compound	space group	system	functional	remark	result
In2O3 (Ia-3) with Sb on 3.12% of the In sites (9.5×10²⁰ cm⁻³)	-	periodic array of neutral dopants, site beside 6 O, at the undoped r2SCAN lattice, lowest competing form, site symmetry -3	r2SCAN	not checked against measurements	energy relative to the preferred form with site symmetry -3 0.020 eV; mean nearest-neighbor distance of Sb 2.162 Å; displacement of Sb from the lattice site 0.00 Å
Si (silicon)	-	substitutional vanadium impurity, charge 0, spin 1/2, about D2d symmetry, nucleus: V with 4 Si at 2.45 to 2.46 Å, part of the defect and with the most spin	HSE06	transition-metal guests' couplings missed their lab check; the ground state is unsure; sensitive to the k-mesh; the orbital term is left out, and may be large	principal ⁵¹V hyperfine value (smallest in size) 38.6 MHz; principal ⁵¹V hyperfine value (middle in size) 38.6 MHz; principal ⁵¹V hyperfine value (largest in size) -178 MHz; core-polarization part of the isotropic ⁵¹V hyperfine coupling -424 MHz
gas-phase ligand-exchange reaction TiF₄ + AlH₃ → TiHF₃ + AlH₂F	-	-	PBE0-D3(BJ)//ωB97X-D3(BJ)	not checked against measurements	reaction enthalpy at 298 K 13.4 kJ/mol
ZnInGaO₄ (indium gallium zinc oxide)	R3m	lanthanum substituting for indium (La_In), ordered host, 1×10²⁰ defects per cm³ in charge state 0	PBEsol (partly with r²SCAN force constants) + T-matrix and Boltzmann transport	the same calculation in r2SCAN missed its lab check; the real, disordered material conducts heat much less well	lattice thermal conductivity at 300 K (perpendicular to c) 22.3 W/(m K); lattice thermal conductivity at 300 K (along c) 16.7 W/(m K)
reaction intermediate along the gas-phase insertion pathway from SiH₂(CH₃)₂ and SiH₂ to CH₃SiH(CH₃)SiH₃	-	singlet, both breaking and forming bonds present	PW6B95-D3(BJ)//ωB97X-D3(BJ)	not checked against measurements	enthalpy at 298 K relative to the separated reactants -85.8 kJ/mol
monoclinic hafnium oxide	-	boron interstitial defect (Bᵢ), spin state with total moment 0 μB for defect charge -1 and 1 μB for defect charge -2	HSE06	one charge is never the lowest (negative U); from an extrapolated curve; such values missed their lab check	relaxation energy (charge -2, from the geometry of charge -1) 1.39 eV; Huang Rhys factor (charge -2, from the geometry of charge -1) 37
dried a-SiO₂ with strained, exposed Si atoms and 1.4 free OH groups per nm²	-	N atom (bonded to 2 C and Si, and to Si of the surface) of intact adsorbed SiMe3(NEt2), 0.69 nm⁻² coverage	r²SCAN on r²SCAN+rVV10 geometries	one small patch, and a learned potential made the glass; the surface is metastable, as it has a lower form	Bader charge of N (ground state) -1.56 e; Bader charge of N (with the core hole, counting its charge) -1.35 e; adsorbate's gain of Bader electrons with the core hole (which overstates the charge transfer) 0.14
substitutional Cu on the Ta site in amorphous Ta₄N	-	site-averaged	RPBE on r²SCAN geometries	not checked against measurements; a learned potential made the glass; sites were chosen for an easy hop of the host's atom	barrier to hop into a neighbouring Ta vacancy 0.53 eV
the gas-phase dissociative ionization e⁻ + SbPhCl2 → SbCl2 + Ph⁺ + 2 e⁻	-	-	r²SCAN-D4//ωB97X-D3(BJ)	not checked against measurements	thermochemical threshold energy at 0 K 10.92 eV
the reaction CH3CCH2* → CH3CCH* + H* on Al-terminated γ-TiAl(110)	-	-	harmonic transition-state theory on rev-vdW-DF2	this method missed its lab check on barriers	log10 of the forward rate constant in s⁻¹ (200 °C) 11.4; log10 of the forward rate constant in s⁻¹ (300 °C) 11.7; log10 of the forward rate constant in s⁻¹ (400 °C) 12.0; log10 of the backward rate constant in s⁻¹ (300 °C, per site at unit coverages) 4.2
gaseous SiCl2(NMe3)⁻	-	doublet, in loosely held pieces, anion of: dichloro(trimethylamine)silicon	ωB97X-D3(BJ)	-	zero-point energy 3.454 eV
MgO (magnesium oxide)	-	carbon substituting for magnesium (C_Mg), defect charge +2, C in a relaxed off-site position, scattering by free carriers excluded, 1e20 defects per cm³	HSE06 (partly with r²SCAN force constants) + T-matrix and Boltzmann transport	the same calculation in r2SCAN missed its lab check on dopants that give free carriers; the defect's scattering is probably a little low	reduction of the lattice thermal conductivity at 300 K 34 %; added thermal resistivity at 300 K 9.3 m K/kW